Calculated properties

- an isolated pair of neutral Na and Pt atoms, lowest electronic state found, head-on collision, by centre-of-mass energy: scalar-relativistic MP2 (remark: not checked against measurements) turning-point distance for a collision energy of 1000 eV 0.539 Å
- an isolated pair of neutral I and Ta atoms, lowest electronic state found, head-on collision, by centre-of-mass energy: scalar-relativistic CCSD(T) (remark: not checked against measurements) turning-point distance for a collision energy of 1000 eV 0.747 Å